Computed values

hexagonal CEr5Si3 (P63/mcm, no. 193) by r2SCAN meta-GGA => interband contribution to ε_2 at 0.5 eV 29, interband contribution to ε_2 at 0.75 eV 17, interband contribution to ε_2 at 1 eV 25, interband contribution to ε_2 at 1.25 eV 27, interband contribution to ε_2 at 1.5 eV 16, interband contribution to ε_2 at 2 eV 14
orthorhombic PtScZn2 (Pmmn, no. 59) by r2SCAN meta-GGA => interband contribution to ε_2 at 3 eV 13, interband contribution to ε_2 at 5 eV 9.3
Rh4PdPt4 (I4/mmm) by r2SCAN meta-GGA => interband contribution to ε_2 at 3 eV 14, interband contribution to ε_2 at 5 eV 4.4
Pt2ZnGa4 (R-3m) by r2SCAN meta-GGA => interband contribution to ε_2 at 0.5 eV 77, interband contribution to ε_2 at 0.75 eV 64, interband contribution to ε_2 at 1 eV 41, interband contribution to ε_2 at 1.25 eV 24, interband contribution to ε_2 at 1.5 eV 14, interband contribution to ε_2 at 2 eV 9.4